Simulation summary

At the HSE06 level, ordered Al₀.₅Ga₀.₅N [R3m] (+0.8% biaxial strain in the (0001) plane) shows a theoretical band gap Eg of 3.84 eV.
According to MACE-MPA-0 (machine-learned potential), BaLa₂SnO₆ (barium lanthanum tin oxide) [R3] has a c44 of 30.10 GPa, an isotropic Poisson ratio (VRH) of 0.340, an isotropic aggregate VP of 4.865 km s⁻¹, a transverse elastic wave velocity in the polycrystal of 2.397 km s⁻¹ and a θD^el of 308.8 K.
At the SevenNet-0 (machine-learned potential) level, Na₂SiSeO₆ [R3] shows a bulk elastic modulus of 91 GPa.
At the mBEEF level, Zr2MoAu [P4/mmm] shows an atomic volume of 18.9 Å³/atom.
According to LDA, SrNb2Cu2 [I4/mmm] (on the lattice of SrNb2Ir2) has a D(E) averaged from about 0.2 eV below to about 0.2 eV above EF of 1.557 states/eV per atom.
At the HISS level, AlGa₄N₂As₃ [R3m] shows a theoretical band gap Eg of 0.00 eV.
At the r2SCAN level, HfNbO₄ (hafnium niobium oxide) [I4̄m2] shows a lattice parameter a of 3.979 Å, a c-axis length of 10.33 Å, a ρ_calc of 6.814 g/cc, an average nearest-neighbor distance of 2.046 Å, a min. Hf–1NN distance of 2.052 Å and a first-shell Hf bond distance (max.) of 2.130 Å.
According to PBEsol, Cd₅MgSe₄Te₂ [P3m1] has an E_form of -0.59 eV/atom.
At the HSE06 level, ZnCuP [P-62m] shows a D(E) averaged from about 0.2 eV below to about 0.2 eV above EF of 0.197 states/eV per atom.
At the CHGNet 0.3.0 (machine-learned potential) level, the Ni-Ga-Sn compound Ni₂Ga₂Sn [P3̄m1] (-4.5% biaxial strain in the (0001) plane, other dimensions held) shows an E_strained − E_unstrained of 51.83 meV/atom and an average in-plane stress (tensile positive) of -13.52 GPa.
At the HSEsol level, ZnW₄GeC₂ [P6̄m2] shows a D(E) averaged from about 0.2 eV below to about 0.2 eV above EF of 0.328 states/eV per atom.
According to PBEsol, BaSr₃CaO₅ (barium strontium calcium oxide) [Cm] (remark: doubtful: the cell and its end members may not have kept one structure) has an energy of mixing ΔE_mix (reference states: Sr₄CaO₅ and Ba₄CaO₅, both in space group I4/m) of 17.25 meV/atom.
At the LAK level, In₂NP [P3m1] (-0.75% biaxial strain in the (0001) plane) shows an atomic volume of 20.9 Å³/atom.
At the PBEsol level, MoNb2CN2 [I4/mmm] shows a bulk elastic modulus of 318 GPa.
At the PET-OMAD-S (machine-learned potential) level, the V-Pd-Ag compound VPd₂Ag [P4/mmm] (remark: without LO-TO splitting) shows a highest-frequency Γ mode without LO–TO splitting of 271 cm⁻¹.
At the MACE-MPA-0 (machine-learned potential) level, Mn5Fe [P-62m] shows a lowest Γ-point phonon frequency excluding acoustic modes (imaginary reported as negative) of 127.0 cm⁻¹.
According to r2SCAN, LaHfNbO6 [P-31c] (-0.5% biaxial strain in the (0001) plane) has a lattice strain perpendicular to the (0001) planes of 0.624 %.
At the PBEsol level, V₄GaGe (vanadium gallium germanide) [P4/mmm] shows an atomic volume of 13.3 Å³/atom.
According to PBEsol, InNaSiF₆ [P312] has an E_form of -2.81 eV/atom.
At the vdW-DF-C09 level, Ti₃S₃Se₂Te [R3] (at 2 GPa) shows an atomic volume of 19.9 Å³/atom.
At the HSE06 level, the W-V compound W₃V [P4/mmm] (remark: doubtful: it includes the strain energy of another functional's geometry) shows an E_form of -0.09 eV/atom.
According to GAM, RbNa₂CuO₂ (rubidium sodium copper oxide) [I4/mmm] (remark: doubtful: it relaxed to a cell whose proportions differ from the given one's by over 8%) has an E_form of -0.90 eV/atom.
At the r2SCAN+D3(BJ) level, ScAs₃Se₆ [R3m] (on the lattice of ScSb3Se6) shows an average nearest-neighbor distance of 2.704 Å and a ⟨d⟩ from the As site to its 6 NNs of 2.777 Å.
At the HSE06+D3(BJ) level, Pt₃TeSSe₄ [Cm] shows a D(E) averaged from about 0.4 eV below to about 0.4 eV above EF of 0.147 states/eV per atom.
At the r2SCAN level, the Ag-Cu compound Ag₂Cu [I4/mmm] shows a D(E) averaged from about 0.2 eV below to about 0.2 eV above EF of 0.275 states/eV per atom, an average electron speed at the Fermi level of 10.94 10⁵ m/s, a direction-averaged Drude plasma frequency of 8.850 eV, an unscreened plasma energy in the basal plane of 8.829 eV, a bare c-axis plasma frequency ωp,c of 8.893 eV and a ⟨ρλ⟩ (orientational average) of 8.330 10⁻¹⁶ Ω m².
At the PBEsol level, AgAlSnS4 [I-4] (+1.6% biaxial strain in the (001) plane) shows an E_strained − E_unstrained of 1.147 meV/atom and an average in-plane stress (tensile positive) of 0.491 GPa.
According to r2SCAN, ScGa2N3 [Imm2] has a lowest Γ-point phonon frequency excluding acoustic modes (imaginary reported as negative) of 170.3 cm⁻¹, an ε∞ (isotropic average) of 5.884 and a polarization-averaged long-wavelength refractive index of 2.426.
According to PBE0, 2H-CuYO₂ (-0.8% biaxial strain in the (10-10) plane) has a theoretical band gap Eg of 4.67 eV. Experiment gives unstrained CuYO2 (phase not stated) an optical gap of 3.5 eV.
According to r2SCAN, V3Mo2 [R-3m] has a D(E) averaged from about 0.2 eV below to about 0.2 eV above EF of 0.813 states/eV per atom.
According to r2SCAN, ordered In₀.₅Ga₀.₅Te [P4/mmm] has a ρ(300 K) of 30.0 μΩ·cm.
According to r2SCAN, ScIn₂AlN₄ (scandium indium aluminum nitride) [I4̄] has a conduction-band effective mass of 0.32 m0.
According to HSE06, MgSiO3 [Ibam] has a theoretical min. direct gap of 6.587 eV. When MgSiO3 (enstatite, Pbca) is measured, the band gap is 8.8 eV (300 K, normal-incidence specular reflectance).